Calculated properties

crystal, symmetry, case, method, remark, result
FeInTi2, -, "(110) slab, roughly 8 angstroms thick, using the ordered phase's crystallographic axes, outermost indium atoms replaced by cadmium", DFT (PBEsol), -, DOS near E_F (about ±0.2 eV) 0.882 states/eV per atom
Mg2Sc3Pd4, -, "(0001) film, about 9 Å thick (on the ordered crystal's own axes), with Y for the outermost Sc", DFT (r2SCAN), -, DOS near E_F (about ±0.2 eV) 0.658 states/eV per atom
As2C2HfTa3(11-20) surface, "P3m1, #156", 8.3 Å slab, HISS, -, DOS near E_F (about ±0.2 eV) 0.327 states/eV per atom
Cu7Zn2, -, "(10-10) slab, thickness ~12 Å, Au replacing the outermost Cu atoms", DFT (r2SCAN), -, DOS near E_F (about ±0.2 eV) 0.339 states/eV per atom
AISe (AgInSe2), "R-3m, #166", "(11-20) face, 9.9 Å slab", DFT (LDA), -, DOS near E_F (about ±0.2 eV) 0.233 states/eV per atom
HfNbSi6Ti(1 1 0) surface, "Imm2, #44", 6.9 Å slab, hybrid DFT (HSE06), -, DOS near E_F (about ±0.2 eV) 0.369 states/eV per atom
Co2PtNi8, C2/m, "(100) surface, 18.4 Å film", HSEsol, -, DOS near E_F (about ±0.2 eV) 0.239 states/eV per atom; spin polarisation of the electronic states near the Fermi level -8.03 %; largest on-site spin moment 2.343 μ_B
Al5Co4Ni, "P4/mmm, #123", -, DFT (r2SCAN), -, DOS near E_F (about ±0.2 eV) 0.499 states/eV per atom
Au3Hf2(1 0 1) surface, "P4/nmm, #129", 10.2 Å slab, MGGAC, -, DOS near E_F (about ±0.2 eV) 0.558 states/eV per atom
Pt8Ge, I4/mmm, "(001) surface, 7.9 Å film", DFT (PBEsol), -, DOS near E_F (about ±0.2 eV) 1.014 states/eV per atom
BiRuSc2, "P4/mmm, #123", -, OFR2, doubtful, DOS near E_F (about ±0.2 eV) 0.266 states/eV per atom; mean magnitude of the group velocity on the Fermi surface 7.174 10⁵ m/s
CoAu2Zn5, I4/mmm, "(100) surface, 5.9 Å film", DFT (r2SCAN), -, DOS near E_F (about ±0.2 eV) 0.381 states/eV per atom
AlAu5(10-10) surface, "P-62m, #189", 4.3 Å slab, HSE12s, doubtful, DOS near E_F (about ±0.2 eV) 0.258 states/eV per atom
AuCuSn(1 1 0) surface, "F-43m, #216", 8.6 Å slab, r2SCAN+SOC, doubtful, DOS near E_F (about ±0.2 eV) 0.343 states/eV per atom
PRuSr(1 0 0) surface, "P4/nmm, #129", 6.0 Å slab, DFT (r2SCAN), -, DOS near E_F (about ±0.2 eV) 0.758 states/eV per atom
NiAu2Zn3, P4/mmm, "(110) surface, 8.5 Å film", DFT (r2SCAN), doubtful, DOS near E_F (about ±0.2 eV) 0.387 states/eV per atom
GeTiV(0 0 1) surface, "Pnma, #62", 8.0 Å slab, DFT (r2SCAN), -, DOS near E_F (about ±0.2 eV) 0.880 states/eV per atom
LaP2Sc(10-10) surface, "R-3m, #166", 11.5 Å slab, DFT (LDA), -, DOS near E_F (about ±0.2 eV) 0.483 states/eV per atom
FeOSe(0 1 0) surface, "P21/c, #14", 5.2 Å slab, DFT (PBEsol), -, DOS near E_F (about ±0.2 eV) 0.740 states/eV per atom; spin polarisation of the electronic states near the Fermi level 9.65 %; largest on-site spin moment 1.516 μ_B
Zr8Sn, -, "(110) film, about 14 Å thick ({100} on the underlying cubic axes), with Sc for the outermost Zr", HSEsol, -, DOS near E_F (about ±0.2 eV) 1.087 states/eV per atom
SnTi2(0 0 1) surface, "Cmcm, #63", 4.4 Å slab, BEEF-vdW, -, DOS near E_F (about ±0.2 eV) 1.475 states/eV per atom
AlCo2Mn, -, "(110) slab, ≈10-Å-thick layer", DFT (PBEsol), -, DOS near E_F (about ±0.2 eV) 0.895 states/eV per atom; spin polarisation of the electronic states near the Fermi level 36.53 %; largest on-site spin moment 3.007 μ_B
AgNiPt4, "P4/mmm, #123", -, DFT (PBEsol), -, DOS near E_F (about ±0.2 eV) 1.179 states/eV per atom; spin polarisation of the electronic states near the Fermi level -10.05 %; largest on-site spin moment 0.730 μ_B
Ge2LaPtRh(1 0 0) surface, "P4/nmm, #129", 6.4 Å slab, BEEF-vdW, -, DOS near E_F (about ±0.2 eV) 0.776 states/eV per atom